With r2SCAN+rVV10, we obtain for the tetragonal Mn4NbP2(001) surface (space group P42/mnm) (5.4 Å thin film) a workfunction of 4.62 eV.